We ran r2SCAN meta-GGA on DyCr4Al8 in I4/mmm and found that its volume is 16 Å³/atom.
We ran r2SCANh on NiCd4Zn3Sn8Sb16 in I-4 and found that its calculated band gap is 0.0 eV.
We ran r2SCAN meta-GGA on Va(Se) (q = 0) in Bi3AsSe3 in P2_1/m (Se-rich) and found that its defect formation energy is 1.5 eV.
We ran r2SCAN meta-GGA on a (310) slab of Ni2GeO4 in Fd-3m and found that its surface energy is 1.8 J/m2.